First-principles data

According to HSE06 on r2SCAN geometries, a Zn atom (bonded to 4 O at 1.90 to 2.05 Å) in amorphous In-Ga-Zn oxide (In:Ga:Zn = 1:1:4) (defect-free, quenched sample 4) (remark: such values missed their lab check; a learned potential made the glass) has a ⁶⁷Zn quadrupolar coupling constant C_Q of 18.9 MHz. At the HSE06 on r2SCAN geometries level, a Zn atom (bonded to 3 O and 1 H; to 3 O without the defect; 1.82 Å from the defect) at interstitial H (charge -1; as H on metal; nearest metals Zn at 1.7 Å, Zn at 1.8 Å, In at 2.1 Å, Zn at 3.1 Å and Zn at 3.7 Å) in amorphous In-Zn-O with In:Zn = 1:2 (remark: such values missed their lab check; a learned potential made the glass; usually not the lowest form at this charge) shows a ⁶⁷Zn quadrupolar coupling constant C_Q of 32.0 MHz. At the HSE06 on r2SCAN geometries level, a Zn atom (bonded to 4 O; 3.95 Å from the defect) at an O vacancy holding two H (charge 0; as two H on metals; the missing O was bonded to 1 In, 1 Ga and 1 Zn; nearest metals Ga at 1.9 Å, Zn at 2.3 Å, In at 2.5 Å, Ga at 2.8 Å and Ga at 3.1 Å) in InGaZnO₄ in the amorphous state (remark: such values missed their lab check; a learned potential made the glass; includes a lasting rearrangement of the glass) shows a ⁶⁷Zn quadrupolar coupling constant C_Q of 27.6 MHz. At the LAK on r2SCAN geometries level, a Zn atom (bonded to 4 O at 1.88 to 2.00 Å) in amorphous In-Ga-Zn oxide (In:Ga:Zn = 1:1:2) (defect-free, quenched sample 3) (remark: such values missed their lab check; a learned potential made the glass) shows a ⁶⁷Zn quadrupolar coupling constant C_Q of -20.8 MHz. According to HSE06 on r2SCAN geometries, a Zn atom (neighbours O at 1.90, 1.99 and 2.09 Å; H at 1.65 Å; nearest metal Zn at 2.77 Å; 1.65 Å from the defect) at an O vacancy holding one H (charge +1; as H on metal; the missing O was bonded to 1 In, 1 Ga and 2 Zn; nearest metals Zn at 2.0 Å, Zn at 2.0 Å, In at 2.5 Å, Ga at 2.9 Å and Ga at 3.2 Å) in amorphous In-Ga-Zn oxide (In:Ga:Zn = 3:1:2) (remark: such values missed their lab check; a learned potential made the glass) has a ⁶⁷Zn quadrupolar coupling constant C_Q of 20.2 MHz and a η (EFG) of 0.52. According to HSE06 on r2SCAN geometries, a Zn atom (bonded to 3 O; to 4 O without the defect; 1.85 Å from the defect) at an O vacancy holding one H (charge -1; as H on metal; the missing O was bonded to 1 Ga and 3 Zn; nearest metals Zn at 1.5 Å, Zn at 1.6 Å, Zn at 1.8 Å, Zn at 2.0 Å and Zn at 3.3 Å) in amorphous Ga-Zn oxide (Ga:Zn = 1:2) (remark: such values missed their lab check; a learned potential made the glass; metals trap two of the electrons, and in HSE06 such forms are almost never as stable as charge +1; the sign means little, as η is near 1) has a ⁶⁷Zn quadrupolar coupling constant C_Q of -20.8 MHz. According to HSE06 on r2SCAN geometries, a Zn atom (bonded to 4 O; 3.22 Å from the defect) at interstitial H (charge -1; as H on metal; nearest metals Ga at 1.8 Å, In at 1.8 Å, Zn at 2.5 Å, In at 2.8 Å and Ga at 2.8 Å) in amorphous In-Ga-Zn oxide (In:Ga:Zn = 4:2:3) (remark: such values missed their lab check; a learned potential made the glass; usually not the lowest form at this charge) has a ⁶⁷Zn quadrupolar coupling constant C_Q of -5.5 MHz. At the r2SCAN level, a Zn atom (bonded to 4 O at 1.88 to 2.02 Å) in amorphous 3:1:1 indium-gallium-zinc oxide (melt-quench model no. 3, without defects) (remark: such values missed their lab check; a learned potential made the glass) shows a ⁶⁷Zn quadrupolar coupling constant C_Q of 20.3 MHz and a η (EFG) of 0.83. At the r2SCAN level, a Zn atom (bonded to 4 O; 3.74 Å from the defect) at an O vacancy (charge +2; the missing O was bonded to 1 In, 1 Ga and 2 Zn; nearest metals In at 2.3 Å, Zn at 2.4 Å, Zn at 2.5 Å, Ga at 3.1 Å and Zn at 3.2 Å) in amorphous 4:1:1 indium-gallium-zinc oxide (remark: such values missed their lab check; a learned potential made the glass; includes a lasting rearrangement of the glass) shows a ⁶⁷Zn quadrupolar coupling constant C_Q of 29.0 MHz and a η (EFG) of 0.59. At the HSE06 on r2SCAN geometries level, a Zn atom (bonded to 4 O at 1.95 to 2.01 Å) in amorphous In-Ga-Zn oxide (In:Ga:Zn = 1:2:1) (defect-free, quenched sample 4) (remark: such values missed their lab check; a learned potential made the glass) shows a ⁶⁷Zn quadrupolar coupling constant C_Q of -17.6 MHz. At the LAK on r2SCAN geometries level, a Zn atom (bonded to 5 O; 2.45 Å from the defect) at interstitial H (charge -1; as a hydroxyl; nearest metals Zn at 2.4 Å, In at 2.7 Å, In at 2.8 Å, Ga at 2.8 Å and Ga at 3.0 Å) in amorphous 1:3:2 indium-gallium-zinc oxide (remark: such values missed their lab check; a learned potential made the glass; it may ionize in a larger cell; metals trap two of the electrons, and in HSE06 such forms are almost never as stable as charge +1) shows a ⁶⁷Zn quadrupolar coupling constant C_Q of -17.6 MHz. According to HSE06 on r2SCAN geometries, a Zn atom (bonded to 4 O; 2.77 Å from the defect) at an O vacancy holding two H (charge 0; as two H on metals; the missing O was bonded to 3 In and 1 Zn; nearest metals Zn at 1.9 Å, In at 2.1 Å, In at 2.2 Å, In at 2.7 Å and Zn at 3.2 Å) in amorphous In-Zn-O with In:Zn = 1:1 (remark: such values missed their lab check; a learned potential made the glass) has a ⁶⁷Zn quadrupolar coupling constant C_Q of -18.8 MHz. At the LAK on r2SCAN geometries level, a Zn atom (bonded to 5 O at 2.02 to 2.24 Å) in amorphous 2:2:1 indium-gallium-zinc oxide (melt-quench model no. 1, without defects) (remark: such values missed their lab check; a learned potential made the glass) shows a ⁶⁷Zn quadrupolar coupling constant C_Q of 10.7 MHz. According to HSE06 on r2SCAN geometries, a Zn atom (bonded to 4 O; to 5 O without the defect; 2.58 Å from the defect) at an O vacancy (charge 0; the missing O was bonded to 1 In and 3 Zn; nearest metals In at 1.5 Å, Zn at 1.8 Å, Zn at 1.9 Å, Zn at 2.6 Å and Zn at 3.0 Å) in amorphous 5:1:6 indium-gallium-zinc oxide (remark: such values missed their lab check; a learned potential made the glass) has a ⁶⁷Zn quadrupolar coupling constant C_Q of 10.9 MHz. According to LAK on r2SCAN geometries, a Zn atom (bonded to 5 O; to 4 O without the defect; 3.82 Å from the defect) at an O vacancy (charge 0; the missing O was bonded to 1 In, 1 Ga and 2 Zn; nearest metals Zn at 1.7 Å, In at 1.7 Å, Ga at 2.0 Å, Zn at 2.4 Å and Zn at 3.5 Å) in amorphous In-Ga-Zn oxide (In:Ga:Zn = 2:1:3) (remark: such values missed their lab check; a learned potential made the glass; it may ionize in a larger cell; includes a lasting rearrangement of the glass) has a ⁶⁷Zn quadrupolar coupling constant C_Q of -22.3 MHz. At the HSE06 on r2SCAN geometries level, a Zn atom (neighbours O at 1.82, 1.84 and 1.96 Å; nearest metal Zn at 2.68 Å; 2.73 Å from the defect) at an O vacancy (charge +2; the missing O was bonded to 1 In and 3 Zn; nearest metals In at 2.1 Å, Zn at 2.3 Å, Zn at 2.7 Å, Zn at 3.1 Å and Zn at 3.2 Å) in amorphous In-Zn oxide (In:Zn = 1:3) (remark: such values missed their lab check; a learned potential made the glass) shows a ⁶⁷Zn quadrupolar coupling constant C_Q of 57.1 MHz and a η (EFG) of 0.65.